First-principles data

formula	space group	case	theory	remark	result
Si	Fd-3m	interstitial Co at the Lomer edge dislocation, Burgers vector 1/2⟨110⟩, line along ⟨110⟩, glide plane (001), core structure: 5/7 ring, one defect per 15.4 Å of line	dielectric-dependent r2SCAN hybrid on r2SCAN geometries	the same calculation in r2SCAN missed its lab check; the crystal between the cell's cores is strongly sheared	defect–dislocation binding energy for q = +1, positive for attraction 0.25 eV
hexagonal AlN (aluminum nitride)	P63mc	Si_Al at a c-type screw threading dislocation, screw dislocation, b = [0001], line parallel to b, lowest-energy core configuration found, 1 defect per 10.0 Å of dislocation length	HSE06 on r2SCAN geometries	the same calculation in r2SCAN missed its lab check in Si	defect–dislocation binding energy for q = +1, positive for attraction 0.72 eV
hexagonal SiC (silicon carbide)	P63mc	Ti on Si's site at the C core of the Frank partial of vacancy type, 4H polytype, b = 1/4[0001], ξ along ⟨11-20⟩, faulted (0001) plane, lowest-energy core among those searched, 12.3 Å line length per defect	dielectric-dependent r2SCAN hybrid on r2SCAN geometries	the same calculation in r2SCAN missed its lab check in Si	defect–dislocation binding energy for q = 0, positive for attraction 1.79 eV
hexagonal GaN (gallium nitride)	P63mc	Al replacing Ga at a mixed edge–screw threading dislocation with an a+c Burgers vector, b = 1/3⟨11-23⟩, line direction [0001], slip plane (1-100), lowest-energy core found, one defect every 10.4 Å along the line	HSE06 on r2SCAN geometries	the same calculation in r2SCAN missed its lab check in Si; may not be converged with the cell's size	defect–dislocation binding energy for q = 0, positive for attraction 0.15 eV
hexagonal Ru (ruthenium)	P63/mmc	substitutional Cr solute on the Ru site at the core of a basal-slip ⟨a⟩ edge dislocation, b = 1/3⟨11-20⟩, line direction ⟨1-100⟩, slip plane (0001), one defect per 9.3 Å of dislocation line	r2SCAN on PBEsol geometries	this method missed its lab check in other metals	Eb to the dislocation, positive if attractive 0.38 eV
cubic Ge (germanium)	Fd-3m	Ge-site As impurity at the 90-degree Shockley partial dislocation, Burgers vector 1/6⟨112⟩, line along ⟨110⟩, glide plane (111), core structure: glide set, with the double-period reconstruction, one defect per 16.1 Å of line	HSE06 on r2SCAN geometries	the same calculation in r2SCAN missed its lab check in Si; an electronic state is unsure	defect–dislocation binding energy for q = +1, positive for attraction 0.23 eV
Mo	Im-3m	interstitial He at the 1/2⟨111⟩ edge dislocation, Burgers vector 1/2⟨111⟩, line along ⟨112⟩, glide plane (110), one defect per 7.7 Å of line	PBEsol	the same calculation in r2SCAN missed its lab check in other metals	Eb to the dislocation, positive if attractive 2.18 eV
cubic Al (aluminum)	Fm-3m	Al-site Sn impurity at the 60° dislocation (b = 1/2⟨110⟩), b = 1/2⟨110⟩, line direction ⟨110⟩, slip plane (111), defect spacing of 8.5 Å along the line	PBEsol	the same calculation in r2SCAN missed its lab check	Eb to the dislocation, positive if attractive 0.41 eV
cubic GaAs (gallium arsenide)	F-43m	C_As at the As core of the 90° Shockley partial dislocation, Burgers vector 1/6⟨112⟩, line along ⟨110⟩, glide plane (111), core structure: glide set, with the double-period reconstruction, one defect per 16.0 Å of line	HSE06 on r2SCAN geometries	the same calculation in r2SCAN missed its lab check in Si; includes the potential of a charged line, which depends on the cell	Eb to the dislocation (Eb > 0 attractive), EF − E_VBM = 0.25 eV 0.86 eV; Eb to the dislocation (Eb > 0 attractive), EF − E_VBM = 1.11 eV 0.86 eV
Rh	Fm-3m	interstitial B at the 1/2⟨110⟩ 60° dislocation, Burgers vector 1/2⟨110⟩, line along ⟨110⟩, glide plane (111), one defect per 8.0 Å of line	RPBE on PBEsol geometries	the same calculation in r2SCAN missed its lab check in other metals	Eb to the dislocation, positive if attractive 0.67 eV
hexagonal Ti (titanium)	P63/mmc	Zn_Ti at an edge ⟨a⟩ dislocation with a prismatic glide plane, Burgers vector b = 1/3⟨11-20⟩, dislocation line ∥ [0001], glide plane (1-100), defect spacing along the line 9.2 Å	RPBE on PBEsol geometries	the same calculation in r2SCAN missed its lab check in other metals	Eb to the dislocation, positive if attractive 0.38 eV
cubic Cu (copper)	Fm-3m	B_i at the pure edge dislocation, b = (1/2)⟨110⟩,, b = 1/2⟨110⟩, line direction ⟨112⟩, slip plane (111), defect spacing of 8.7 Å along the line	r2SCAN on PBEsol geometries	this method missed its lab check	Eb to the dislocation, positive if attractive 0.60 eV
cubic W (tungsten)	Im-3m	O on an interstitial site at the 1/2⟨111⟩ dislocation of screw character, b = 1/2⟨111⟩, ξ ∥ ⟨111⟩, defect repeated periodically every 8.2 Å along the line	RPBE on PBEsol geometries	the same calculation in r2SCAN missed its lab check	Eb to the dislocation, positive if attractive 1.64 eV
hexagonal Co (cobalt)	P63/mmc	Cu_Co at an edge ⟨a⟩ dislocation with a prismatic glide plane, Burgers vector b = 1/3⟨11-20⟩, dislocation line ∥ [0001], glide plane (1-100), defect spacing along the line 8.2 Å	r2SCAN on RPBE geometries	this method missed its lab check in other metals; this method wrongly puts fcc cobalt below hcp	Eb to the dislocation, positive if attractive 0.37 eV
cubic Ir (iridium)	Fm-3m	N_i at the pure edge dislocation, b = (1/2)⟨110⟩,, b = 1/2⟨110⟩, line direction ⟨112⟩, slip plane (111), defect spacing of 9.4 Å along the line	RPBE on PBEsol geometries	the same calculation in r2SCAN missed its lab check in other metals; the core shifts or is rebuilt, so it depends on the defects' spacing	Eb to the dislocation, positive if attractive 2.06 eV
cubic Au (gold)	Fm-3m	Au-site Nb impurity at the 60° dislocation (b = 1/2⟨110⟩), b = 1/2⟨110⟩, line direction ⟨110⟩, slip plane (111), defect spacing of 8.7 Å along the line	RPBE on PBEsol geometries	the same calculation in r2SCAN missed its lab check in other metals; only the best place tried, as it's hardly bound or is repelled	Eb to the dislocation, positive if attractive -0.07 eV
cubic Nb (niobium)	Im-3m	Nb-site Ag impurity at the screw dislocation (b = 1/2⟨111⟩), b = 1/2⟨111⟩, ξ ∥ ⟨111⟩, defect repeated periodically every 8.5 Å along the line	RPBE on PBEsol geometries	the same calculation in r2SCAN missed its lab check in other metals; only the best place tried, as it's hardly bound or is repelled	Eb to the dislocation, positive if attractive -0.07 eV